Calculated properties

A surface Ru atom (bonded to 6 Al and 4 Ru, and to C and Al of the adsorbate; 0.2 Å above the adsorbate-free surface's top heavy atom) beside reacted AlMe2Cl (split into C2H6Al (on Ru) and Cl (on Al and Ru)) on bare RuAl (110) substrate (coverage 1.00 × 10¹⁴ cm⁻²) was studied in PBEsol ΔSCF on r2SCAN+rVV10 geometries (remark: its lab check passed, but had no case like this; its calibration, in a metal, may not carry over; other products may be lower), where its ruthenium 3d5/2 electron binding energy below the Fermi level after calibration against a single experimental peak equals 278.89 eV.
W replacing Cu at the peak of the γ-surface path for a 1/2[1$\bar{1}$0] displacement on (110) in Cu (Fm$\bar{3}$m) was studied in r2SCAN (remark: not checked against measurements), where its segregation energy at the site closest to the fault plane (negative = bound) equals 0.161 eV and its E$_{seg}$ at the most stable site near the fault, negative for binding equals -0.074 eV.
An In atom (with a share of the trapped electrons; neighbours O at 2.09, 2.16, 2.24 and 2.26 Å; nearest metal In at 3.11 Å; 2.04 Å from the defect) at an O vacancy (charge 0; the missing O was bonded to 3 In; nearest metals In at 1.7 Å, In at 2.0 Å, In at 2.6 Å, In at 3.8 Å and In at 3.8 Å) in In$_{2}$O$_{3}$ (amorphous) was studied in r2SCAN ΔSCF (remark: not checked against measurements; a learned potential made the glass; it may ionize in a larger cell), where its In 3d XPS binding energy shift vs. the mean over In atoms in the defect-free film equals -0.29 eV.
Within r2SCAN+rVV10, MoOCl$_{4}$ on the 0.25 ML fcc-O (2×2) precovered Ir(111) surface (coverage 0.98 per nm², reacted: split into MoOCl3 (on Ir and O) and Cl (on Ir), 1 Mo-Cl bond opened) (remark: not checked against measurements; other products may be lower) is found to have a reactive adsorption energy relative to the gas-phase molecule (negative = exothermic) of -3.18 eV.
Within dielectric-dependent range-separated hybrid r2SCAN, Ru adatom on a freestanding 2H-MoS$_{2}$ monolayer (remark: such values missed their lab check) is found to have a transition level ε(+1/0) measured from the VBM of 1.16 eV, a transition level ε(+1/0) measured down from the CBM of 1.60 eV, a CTL (+1/0) w.r.t. vacuum of -5.50 eV, a transition level ε(0/−1) measured from the VBM of 2.21 eV, a transition level ε(0/−1) measured down from the CBM of 0.54 eV and a CTL (0/-1) w.r.t. vacuum of -4.45 eV.
Al(Me-amd)(CH$_{3}$)$_{2}$* → Al(CH$_{3}$)$_{2}$* + Me-amd* on Al/Co-terminated CoAl(110) (Me-amd: N,N'-dimethylacetamidinate) was studied in r2SCAN+rVV10//rev-vdW-DF2 (remark: the same calculation in rev-vdW-DF2 missed its lab check; the barrier may be far too high, as the path may not begin at the reactant's lowest pose; the slab's lower magnetic state isn't used), where its energy of the activated complex relative to the reactant in the gas phase equals -1.83 eV.
Within r2SCAN+rVV10, MoO2Cl2 adsorbed on a full inhibitor layer of (dimethylamino)trimethylsilane (bound by SiMe3(NMe2) → SiC3H9* + C2H6N*; 0.7 per nm²) on dried a-SiO$_{2}$ with strained, exposed Si sites and 1.4 free OH/nm² (supercell area of 1.45 nm²) (remark: one patch of a glass that a learned potential made; the slab has a lower form) is found to have a shortest oxygen–hydrogen distance, from the molecule to the surface of 1.94 Å, a Δz of the precursor's Mo from the undisturbed layer's top heavy atom, positive above it of -1.9 Å and a net Bader charge on the adsorbed molecule of -0.01 e.
lone Cr atom on a free-standing 1H-MoS$_{2}$ sheet, one layer thick, with Nb substituting for one Mo (transition-state structure for through-plane migration across the sheet) was studied in r2SCAN+rVV10, where its atom–sheet distance, measured from the sheet's mid-plane equals 0.44 Å, its net atomic charge of Cr from Bader analysis equals 0.88 e, its Hirshfeld magnetic moment of Cr equals 1.15 μ_B, its total spin magnetic moment equals 1 μ_B, its minimum Cr–S distance equals 2.23 Å and its minimum Cr–Mo distance equals 2.24 Å.
aqueous [Zn(C2H3N3)(H2O)5]²⁺ (octahedral, singlet, ligand bound by 1 ring N, protonated at ring N; ligand, in any protonation state: 1,2,4-triazole) was studied in ωB97M-V/SMD//B3LYP-D4 with no outer waters, where its HOMO level equals -10.613 eV, its E(LUMO) (may correspond to a diffuse state) equals 0.319 eV, its implicit solvation energy equals -862.8 kJ mol⁻¹ and its electric dipole moment with respect to the center of mass equals 10.75 D.
gaseous Hf(NHMe)(OMe)3 (name: trimethoxo(methylamido)hafnium) was studied in B2GP-PLYP-D3(BJ)//ωB97X-D3(BJ) (remark: not checked against measurements), where its vertical IP equals 8.17 eV and its adiabatic IP equals 7.58 eV.
Within transition-state theory with Eckart tunneling on ωB97M-V//ωB97X-D3(BJ), the gas-phase reaction HfCpCl3 + Si(OCH3)(OSiH3)3 → Hf(OSi(OSiH3)3)CpCl2 + CH3Cl (second reactant: a molecular model of a methoxy group; surface modeled: silica) (remark: not checked against measurements) is found to have a common logarithm of the limiting high-pressure reaction probability per collision at 100 °C of -33.4, a common logarithm of the limiting high-pressure reaction probability per collision at 200 °C of -28.1, a common logarithm of the limiting high-pressure reaction probability per collision at 300 °C of -24.6 and a common logarithm of the limiting high-pressure reaction probability per collision at 400 °C of -22.1.
gaseous HfI3⁻ (singlet, anion of: hafnium triiodide) was studied in ωB97M-V//ωB97X-D3(BJ) (remark: a ground state's spin is unsure; spin-contaminated), where its relative electronic energy of the triplet (singlet = 0) equals 0.11 eV.
Within PBEsol, the band of the antisymmetric deformation of CH3 bonded to N (the lower in wavenumber of 2 such; 2 modes per cell) at the reacting site after the step Hf(NMe2)4 → Hf(NMe2)3* + NMe2* on bare ruthenium (0001) substrate (simulation cell of 1.0 nm²) (remark: such values missed their lab check in r2SCAN+rVV10; the product may have lower forms) is found to have an intensity-weighted average harmonic wavenumber of 1303 cm-1.
An O atom (bonded to 1 In, 2 Ga and 1 Zn; 3.89 Å from the defect) at interstitial H (charge +1; as a hydroxyl; nearest metals Zn at 2.5 Å, Ga at 2.6 Å, In at 2.6 Å, Zn at 2.9 Å and In at 3.1 Å) in amorphous InGaZnO$_{4}$ quenched at 270 K/ps was studied in HSE06 on r2SCAN geometries (remark: such values missed their lab check; a learned potential made the glass; the sign means little, as η is near 1), where its C_Q(¹⁷O) equals 2.29 MHz.
Within r2SCAN+rVV10, HfF$_{4}$ on H-precovered Co(0001) at one monolayer, H in fcc hollows (1.19 intact molecules per nm²) is found to have a distortion energy of the surface on adsorption of 0.01 eV, a deformation energy of the adsorbate of 0.06 eV, an E$_{int}$ between the deformed adsorbate and surface of -0.49 eV, a nonlocal vdW term of the adsorption energy of -0.28 eV, a change in vibrational zero-point energy (ZPE) due to adsorption of 0.01 eV and a largest harmonic wavenumber of the adsorbed species of 676 cm-1.
Within r2SCAN on r2SCAN+rVV10 geometries, an N atom (in C2H6N; bonded to 2 C, and to Ti of the surface) of reacted Ta(NMe2)5 (split into C8H24N4Ta (on Si and Ti) and C2H6N (on Ti)) on pristine (001) facet of C54-type TiSi$_{2}$ (coverage 0.64 × 10¹⁴ cm⁻²) (remark: the thin slab distorts; the surface is metastable, as it has a lower form; other products may be lower) is found to have an atoms-in-molecules (AIM) charge on N in the ground state of -1.22 e, a q$_{Bader}$(N) with the core hole (hole charge included) of -1.20 e and an adsorbate Bader electron gain in the core-hole state (overstates charge transfer) of 0.58.